Computed values

bare bixbyite Y2O3(111), reaction Y(OCH3)3* + 3 H* (on O) → Y vacancy holding 3 H + Y(OCH3)3(g) at a top Y atom (originally bonded to 5 O), 1.94 nm² cell by RPBE//r2SCAN+rVV10 (remark: not checked against measurements) => energy to desorb the etch product 4.33 eV
reaction Rh(Me-amd)(CO)2* → Rh(CO)2* + Me-amd* on Rh(111) precovered with 10.2 Si per nm², 1.57 nm² cell, Me-amd: N,N'-dimethylacetamidinate by harmonic transition-state theory on rev-vdW-DF2 (remark: this method missed its lab check on clean surfaces' barriers; the surface itself rearranges; may be too fast, as any rise to the separated fragments isn't counted) => log10(kf/s⁻¹) at 200 °C 11.7, log10(kf/s⁻¹) at 300 °C 11.9, log10(kf/s⁻¹) at 400 °C 12.0, log10 of the reactive sticking coefficient at 300 °C 0.0
diamond (C), Al(C)-N(C) pair, charge -1, spin 1/2, about Cs symmetry, nucleus: Al with 1 N at 1.71 Å and 3 C at 1.78 to 1.80 Å, part of the defect, 2.64 Å from the atom with the most spin by r2SCAN on HSE06 geometries (remark: the isotropic part lacks core polarization) => isotropic hyperfine parameter a for ²⁷Al -1.98 MHz, axial part b of the aluminum-27 hyperfine interaction (A∥ = A_iso + 2b) 0.71 MHz
bare Si(100) p(2×2) surface with tilted dimers, C atom (in C8H21N2Si; bonded to N and 3 C; C-N 1.48 Å, C-C 1.53 Å) of reacted SiH2(NHtBu)2 (split into C8H21N2Si (on Si) and H (on Si)), surface concentration Γ = 0.42 nm⁻² by PBEsol ΔSCF on r2SCAN+rVV10 geometries (remark: its lab check passed, but had no case like this; other products may be lower) => BE(C 1s) relative to E_vac of the surface prior to adsorption (single-line experimental calibration) 291.58 eV
gaseous Mg(OH), name: hydroxomagnesium by binary-encounter-Bethe (BEB) theory on G0W0 levels//ωB97X-D3(BJ) (remark: not checked against measurements) => total ionization cross section at an incident electron energy of 50 eV 5.50 Å², total ionization cross section at an incident electron energy of 70 eV 5.50 Å², total ionization cross section at an incident electron energy of 100 eV 5.16 Å², total ionization cross section at an incident electron energy of 200 eV 3.96 Å², total ionization cross section at an incident electron energy of 500 eV 2.29 Å², total ionization cross section at an incident electron energy of 1000 eV 1.38 Å²
tetragonal SrTiO3 (I4/mcm), Ag on Ti's site, charge -1, spin 1, about C1 symmetry, nucleus: O with 2 Ti at 1.93 to 1.98 Å and 2 Sr at 2.61 to 2.67 Å, 5.85 Å from the atom with the most spin, mean of 2 alike by HSE06 (remark: some of the distortion may be the host's own) => Fermi contact hyperfine coupling a_iso of ¹⁷O -2.75 MHz, axial component of the ¹⁷O hyperfine tensor, (A∥ − A_iso)/2 -0.95 MHz, electric quadrupole interaction constant eQV_zz/h of O-17 -1.09 MHz, quadrupole asymmetry parameter 0.14, spin density integrated over the atom's Voronoi cell 0.011 electrons, PAW-sphere s spin population of the atom 0.001 electrons
tetragonal (P42/nmc) Hf0.5Zr0.5O2 with Mg on 6.25% of the cation sites and Nb on 12.5% of the cation sites, stress-free, one quasi-random Hf13Zr13Nb4Mg2O64 cell by r²SCAN (remark: the same calculation in r2SCAN+rVV10 missed its lab check; the tetragonal cell is distorted, and is tetragonal only on average) => mean strain-clamped static permittivity, electronic plus ionic 40.0, lowest principal clamped static permittivity ε^S 19.3, middle principal static relative permittivity at fixed strain 44.6, ε_max^S (static, largest principal value) 56.0
amorphous Si3N4 slab bearing 4.3 NH2 and 4.3 NH per square nanometer of surface, etch step (*N)3Si(OH) + H2O(g) + H2O(g) → (*N)2Si(OH)2 + *NH + H2O(g) (H2O breaking the Si-N back bond, with a second H2O as the proton's relay), cleavage of the 1.75 Å bond of the Si initially coordinated by O at 1.65 Å and N at 1.74, 1.75 and 1.77 Å, cell area 1.16 nm² by r2SCAN+rVV10 (remark: its edge-sharing tetrahedra may be unusually reactive; one patch of a glass that a learned potential made; one site of one small amorphous model; the surface is metastable, as it has a lower form) => position of the slab's highest occupied electronic level after the step and loss of any gaseous product (vacuum level set to zero) -4.75 eV, E_LUMO − E_vac of the slab (after the step, any gaseous product desorbed) -0.88 eV, change in outward dipole moment per cell after the reaction step and removal of any gaseous product, relative to the surface before the step -0.05 e Å
interstitial hydrogen close to the interface between pseudomorphic In0.5Ga0.5As and InP(001), 3.1 Å into the In0.5Ga0.5As from interface 1, bonded to 1 As at charge +1, bonded to 1 Ga at charge -1, Fermi level at the VBM of In0.5Ga0.5As, against H2 molecules by r²SCAN (remark: one site in one model; not checked against measurements) => formation energy, charge state +1 0.80 eV, formation energy, charge state 0 1.62 eV, formation energy, charge state -1 1.83 eV
cubic AlSc (Pm-3m), Sn diffusion by exchange with a vacancy, from Sn_Sc plus V_Sc, ground-state pair has Sn moved to the Al sublattice, rich-limit chemical potentials from the elements or vanishing vacancy formation energy, competing compounds neglected by PBEsol on r2SCAN geometries (remark: the same calculation in r2SCAN missed its lab check; the whole cell distorts, so it may depend on the cell's size; may not be converged with the cell's size; an upper bound; diffusion in real samples may be far faster) => Ea for diffusion, equilibrium cv, Sc-rich 2.28 eV, Ea for diffusion, equilibrium cv, Al-rich 1.35 eV
aqueous conversion of [CuI2(H2O)]⁻ (distorted trigonal planar, singlet) to [CuI2(H2O)2]⁻ (tetrahedral, singlet), water in the balanced reaction taken as liquid by PBE0-D3(BJ)/SMD//B3LYP-D4 with no outer waters (remark: not checked against measurements) => standard-state Gibbs free energy change (25 °C) 15.5 kJ/mol
(2×2)-O/Ru(0001) (0.25 ML, hcp hollow), Cr atom (bonded to 6 C, and to 3 Ru of the surface) of intact adsorbed Cr(CO)6, surface concentration Γ = 0.99 nm⁻² by r2SCAN ΔSCF on r2SCAN+rVV10 geometries (remark: its lab check passed, but had no case like this; its calibration, in a metal, may not carry over; at best metastable, as a reacted form is lower; less sure for a transition metal in a compound) => Cr 2p3/2 binding energy (referenced to the Fermi level, calibrated to one measured line) 574.45 eV
low-cristobalite SiO2(101) carrying 4.9 single (Q³) SiOH groups per 100 Å², reaction O-H* + SiMe(OMe)3 + H2O → O-SiMe(OMe)2* + MeOH + H2O (first ligand exchange), 1.63 nm² surface cell by r2SCAN+rVV10 => ε_HOMO of the product slab relative to the vacuum level after removal of any volatile product -7.09 eV, vacuum-referenced LUMO level of the slab after the step and desorption of any gaseous product -1.28 eV, change in outward dipole moment per cell from the pre-reaction to the post-reaction surface (any gaseous product removed) 0.28 e Å
4H-CSi, Sc(Si)-O(i) pair, 4H polytype, charge 0, spin 1/2, on the quasi-cubic site of Si, about Cs symmetry, nucleus: Sc with 1 O at 2.03 Å and 5 C at 2.08 to 2.77 Å, part of the defect, 2.42 Å from the atom with the most spin by HSE06 (remark: transition-metal guests' couplings missed their lab check) => smallest-magnitude principal value of the ⁴⁵Sc hyperfine tensor -13.1 MHz, middle-magnitude principal ⁴⁵Sc HFCC -25.4 MHz, largest-magnitude principal value of the ⁴⁵Sc hyperfine tensor -33.6 MHz, core contribution to the ⁴⁵Sc Fermi contact term -8.76 MHz
a-Ga-Zn-O (cation ratio Ga:Zn = 5:1), O atom (bonded to 3 Ga; 3.80 Å from the defect) at an O vacancy with one H 3.9 Å away (charge -1; as H on metal; the missing O was bonded to 2 Ga and 2 Zn; the metals nearest to the vacant site are Ga at 1.4 Å, Ga at 1.7 Å, Ga at 2.1 Å, Ga at 3.0 Å and Ga at 3.6 Å) by HSE06 on r2SCAN geometries (remark: such values missed their lab check; a learned potential made the glass; metals trap two of the electrons) => ¹⁷O quadrupole coupling constant (C_Q) 6.07 MHz
non-crystalline In–Ga–Zn oxide with [In]:[Ga]:[Zn] = 1:4:1, In atom (bonded to 5 O at 2.03 to 2.18 Å), pristine, quenched model 6 by r²SCAN (remark: such values missed their lab check, which had only other elements; a learned potential made the glass) => ¹¹⁵In C_Q 133 MHz, η (EFG) 0.54